LaGe3 (Cmcm) by r2SCAN+rVV10 => shear modulus 47 GPa, Young's modulus 117 GPa
Y3ZrN4 (Cmmm), (201)-oriented surface by r2SCAN+rVV10 => work function 1.91 eV
RbLuW2O8 (P-3m1) by r²SCAN => density 5.33 g/cm³, energy above competing phases 43 meV/atom, cohesive energy 6.33 eV/atom
YCo3Ni2 (P6/mmm), (20-21)-oriented surface by r²SCAN => surface energy 2.06 J/m²